Computed values

r2SCAN ΔSCF on r2SCAN+rVV10 geometries gives a surface Ru atom (bonded to 3 H and 9 Ru, and to N of the adsorbate; 0.1 Å above the adsorbate-free surface's top heavy atom) beside intact adsorbed MeNH2 on (0001) surface of ruthenium with every fcc hollow occupied by one hydrogen atom (coverage 0.99 per nm²) (remark: its lab check passed, but had no case like this) a Ru 3d5/2 core-level binding energy (CLBE, Fermi-level reference, aligned to one measured peak) of 279.97 eV, a ruthenium 3d5/2 core-electron binding energy shift (ΔCEBE) from the same level in the substrate of -0.02 eV, an initial-state component of the Ru 3d5/2 binding energy shift with respect to the substrate line of 0.06 eV and a Ru 3d5/2 final-state shift vs. the substrate line of -0.08 eV.